{"formula": "CH3N(C)CHCN(CH2)CH3 on the (0001) surface of cobalt", "xc": "rev-vdW-DF2", "net Bader charge on the adsorbate [e]": -0.89, "work function change on adsorption (one adsorbate per 0.85 nm²) [eV]": -1.71, "highest harmonic wavenumber of the adsorbate [cm-1]": 3085}
{"formula": "otherwise H-covered Ge(001)-2×1", "case": "reaction GeH3* → GeH* + H2(g) (elimination from an adsorbed fragment; the group's H leaves with one of its own H atoms) at the two atoms of one dimer (Ge-GeH3 and Ge-H), 2.56 nm² cell", "xc": "RPBE//r2SCAN+rVV10", "remark": "not checked against measurements; the surface rearranged as it relaxed", "reaction energy (to the separated products) [eV]": 1.20, "reaction energy (to the adsorbed products, before desorption) [eV]": 1.20, "desorption energy of the gaseous product [eV]": 0.00}
{"formula": "reaction CF3CH=CHF(g) + e⁻ → CHFCHCF2⁺(g) + F(g) + 2e⁻", "case": "parent molecule: (E)-1,3,3,3-tetrafluoropropene", "xc": "B2GP-PLYP-D3(BJ)//ωB97X-D3(BJ)", "remark": "this method's mean absolute error is over its lab check's limit", "thermochemical threshold energy at 0 K [eV]": 12.41}
{"formula": "4H-SiC", "case": "defect pair of a C vacancy and Al substituting for Si, 4H polytype, charge -2, spin 1/2, on the hexagonal site of Si and the quasi-cubic site of C, about Cs symmetry, nucleus: Al with 3 C at 2.05 to 2.11 Å and 1 Si at 2.64 Å, part of the defect, 2.74 Å from the atom with the most spin", "xc": "PBEsol on HSE06 geometries", "quadrupole coupling eQVzz/h of ²⁷Al [MHz]": 8.67, "net spin on the atom (in its Voronoi cell) [electrons]": 0.091}
{"formula": "reaction TiCpCl3* → TiCl3* + (Cp)* on Si-terminated TiSi(210) (axes b < c < a)", "xc": "r2SCAN+rVV10//rev-vdW-DF2", "remark": "the same calculation in rev-vdW-DF2 missed its lab check; DFT didn't follow the whole path", "activation barrier from the adsorbed reactant [eV]": 0.85, "energy of the transition state relative to the gas-phase reactant [eV]": -1.24}
{"formula": "a-InGaZnO4 model prepared by cooling at 3 K/ps", "case": "O atom (bonded to 1 In and 3 Ga; 3.97 Å from the defect) at interstitial H (charge +1; as a hydroxyl; nearest metals Ga at 2.4 Å, In at 2.6 Å, Zn at 2.7 Å, Zn at 2.7 Å and Ga at 2.9 Å)", "xc": "LAK on r2SCAN geometries", "remark": "such values missed their lab check; a learned potential made the glass", "quadrupole coupling C_Q of ¹⁷O [MHz]": -2.97}
{"formula": "isolated Li⁰–Se⁰ atom pair", "case": "lowest state found, E(AB) − E(A) − E(B)", "xc": "scalar-relativistic LDA", "remark": "not checked against measurements", "interaction energy (0.1 Å apart) [eV]": 7173.5, "interaction energy (0.125 Å apart) [eV]": 4985.6, "interaction energy (0.15 Å apart) [eV]": 3613.9, "interaction energy (0.2 Å apart) [eV]": 2058.4, "interaction energy (0.25 Å apart) [eV]": 1276.5, "interaction energy (0.3 Å apart) [eV]": 850.6}
{"formula": "formation of the O⁺ fragment ion from gaseous ClOF⁺ by neutral loss of ClF", "xc": "ωB97M-V//ωB97X-D3(BJ)", "remark": "not checked against measurements", "dissociation energy at 0 K [eV]": 4.81}